Ba3PuSe7 [Imm2, No. 44] by r²SCAN+rVV10 -> calculated band gap 0.6 eV
Zr3Co2Ru [P4/mmm, No. 123] by DFT-r2SCAN -> elastic constant (C11) 276 GPa, elastic constant (C12) 92.9 GPa, elastic constant (C13) 90.9 GPa, elastic constant (C33) 264 GPa, elastic constant (C44) 65.2 GPa, elastic constant (C66) 62.2 GPa
SrAu4Zn6 [P-6m2, No. 187] by DFT-r2SCAN -> reflectance (450 nm) 77 %, reflectance (550 nm) 80 %, reflectance (633 nm) 81 %, reflectance (650 nm) 81 %
Na4GeSe4·14H2O [C2, No. 5] by r²SCAN+rVV10 -> shear modulus 8.8 GPa, Young's modulus 23.4 GPa, Poisson ratio 0.33, density 2.29 g/cm³, hydrostatic bulk modulus 22.8 GPa, universal anisotropy index 0.13; vs experiment: Na4GeSe4(H2O)14 (monoclinic): density 2.173 g/cm³ (calculated from X-ray cell)